Calculated properties

Crystal  Case  Functional  Remark  Quadrupole coupling C_Q of ⁷¹Ga [MHz]
In-Ga-Zn oxide (amorphous, 2:2:1 metal atomic ratio)  Ga atom (bonded to 4 O at 1.82 to 1.87 Å), quenched sample no. 2, free of defects  HSE06 on r2SCAN geometries  such values missed their lab check; a learned potential made the glass  -15.5